Simulation summary

## the reaction MoBr4* → MoBr3* + Br* on Mo(110) precovered with 10.7 NH per nm², 1.12 nm² cell
harmonic transition-state theory on RPBE//rev-vdW-DF2 results
remark: may be too fast, as any rise to the separated fragments isn't counted
log10(reaction probability per collision from the gas) at 300 °C, site blocking by the layer ignored: -0.9

## Ru(CH$_2$CHCHCH$_2$)(CO)$_3$* dissociation into Ru(CO)$_3$* and CH$_2$CHCHCH$_2$* on H-precovered Ru(0001) (10.1 H/nm²), lateral cell area: 1.59 nm²
harmonic transition-state theory on optB88-vdW//rev-vdW-DF2 results
remark: the same calculation in rev-vdW-DF2 missed its lab check on clean surfaces' barriers; the barrier may be too high, as the path starts above the reactants' lowest state; the search may have missed a lower arrangement of the layer; no saddle was found on the path; may be too fast, as any rise to the separated fragments isn't counted
log10(reaction probability per collision from the gas) at 300 °C, site blocking by the layer ignored: 0.0